Calculated properties

* atomic H adsorbed on Ir(111) precovered with 2.5 (MeCp) per nm², 1.61 nm² cell: rev-vdW-DF2 shortest bond from adsorbate H to surface Ir 1.60 Å
* isolated neutral Se–I atom pair, lowest electronic state found, head-on collision, by centre-of-mass energy: scalar-relativistic CCSD(T) (remark: not checked against measurements) distance of closest approach (at 1 eV) 1.982 Å, distance of closest approach (at 3 eV) 1.892 Å, distance of closest approach (at 10 eV) 1.715 Å, distance of closest approach (at 30 eV) 1.487 Å, distance of closest approach (at 100 eV) 1.190 Å, distance of closest approach (at 300 eV) 0.925 Å
* CO adsorbed on Si-terminated CoSi2(111): RPBE//rev-vdW-DF2 (remark: the same calculation in rev-vdW-DF2 missed its lab check) adsorption energy (negative if bound) -1.16 eV, formation energy (against CH4(g), H2O(g) and H2(g)) 1.56 eV
* oxidative attack of CH3C(O)OOH on the Si–H bond of the SiGe model cluster SiH(GeH3)F-H in aqueous solution, 3 further explicit waters, etchant at 1 mol/L, multistep oxidation: LC-ωPBE-D3(BJ)/SMD//B3LYP-D4 (remark: this method missed its lab check; the change with temperature is unreliable) log10 of the Eyring rate per bond in s⁻¹ (80 °C, 1 mol/L of etchant) -4.0
* baddeleyite-type HfO2, vacancy-indium pair (Va_O–In_Hf), on the O site with 3 Hf neighbours at a mean 2.08 Å, net spin 1 μB at charge 0 and 0 μB at charge -1: DD-r2SCAN (remark: one charge is never the lowest (negative U)) transition level above valence band (0/-1) 3.82 eV, transition level below conduction band (0/-1) 2.76 eV
* gas-phase reaction CF2Cl2 → CF2Cl + Cl: r2SCAN-D4//PBE0-D3(BJ) bond dissociation enthalpy at 298 K 324.8 kJ/mol
* amorphous Ga-Zn mixed oxide with a molar Ga-to-Zn ratio of 2:1, Ga atom (bonded to 4 O; 3.48 Å from the defect) at an O vacancy (charge +2; the missing O was bonded to 3 Ga; nearest metals Ga at 2.0 Å, Ga at 2.2 Å, Ga at 2.4 Å, Zn at 3.1 Å and Ga at 3.1 Å): HSE06 on r2SCAN geometries (remark: such values missed their lab check; a learned potential made the glass) quadrupole coupling C_Q of ⁷¹Ga 17.5 MHz
* SiIN(CH3)2(ads) → SiN(CH3)2(ads) + I(ads) on Si-terminated C54-phase TiSi2(111): rev-vdW-DF2 (remark: not checked against measurements) reaction energy (each species adsorbed separately) 0.09 eV
* gas-phase dissociative electron attachment e⁻ + InMe3(OH2) → InMe2(OH2)⁻ (as loosely held pieces) + CH3: CCSD(T)//ωB97X-D3(BJ) (remark: not checked against measurements) thermochemical threshold energy at 0 K 1.41 eV
* process SbCl4(g) + e⁻ → SbCl3(g) + Cl⁺(g) + 2e⁻: r2SCAN-D4//ωB97X-D3(BJ) (remark: not checked against measurements) thermochemical threshold energy at 0 K 14.13 eV
* gas-phase reaction SiBr3CH3 → SiBr2CH2 + HBr: PBE0-D3(BJ) (remark: the same calculation in ωB97M-V missed its lab check on main-group barriers; the saddle lies below the separated products) activation enthalpy at 298 K (one step) 313.7 kJ/mol, activation entropy at 298 K and 1 bar (one step) 22 J/(mol K)
* clean Ru(0001) surface, band of the rock of CH3 bonded to C (mixed with the C-C stretch of CH3 bonded to C; the lower in wavenumber of 2 such; one mode per cell) at the reacting site after the step EtSH → SEt* + H* (EtSH dissociates at a bond to H), 1.0 nm² cell: DFT-PBEsol (remark: such values missed their lab check in r2SCAN+rVV10; the product may have lower forms) harmonic wavenumber 936 cm-1
* CsCl-type RhIn (space group Pm-3m), r2SCAN structure: r2SCAN + spin-orbit coupling + Boltzmann transport with a constant relaxation time (remark: the same calculation in r2SCAN missed its lab check on Hall coefficients for a constant mean free path; the lattice has imaginary phonons at 295 K in one or more functionals; the mean Hall coefficient's sign depends on the scattering that is assumed) ordinary weak-field Hall coefficient at 295 K (negative if electron-like) 1.85 ×10⁻¹⁰ m³/C
* gaseous GaCl3(CO), name: carbonyltrichlorogallium: ωB97M-V without VV10//ωB97X-D3(BJ) dipole moment 2.76 D
* CuAl2 (space group I4/mcm), interstitial Cl, most stable site, Cl next to 4 Al, Cl taken from Cl2 gas: RPBE on rescaled r2SCAN geometries (remark: not checked against measurements) solution energy (without zero-point energy) 1.34 eV, solution energy (with zero-point energy from r2SCAN) 1.36 eV
* polar orthorhombic (Pca21) Hf0.5Zr0.5O2 with La on 6.25% of the cation sites, Al on 6.25% of the cation sites and compensating vacancies on 3.12% of the O sites, stress-free, one quasi-random Hf14Zr14La2Al2O62 cell, uniform polarization reversal with the polar and spacer layers swapping roles: r2SCAN+rVV10 (remark: this method missed its lab check; the polar phase is strongly distorted; includes an atom's hop to another site; real films switch at far lower fields) intrinsic coercive field from the path's steepest slope (forward) 4.4 MV/cm, intrinsic coercive field from the path's steepest slope (backward) 5.2 MV/cm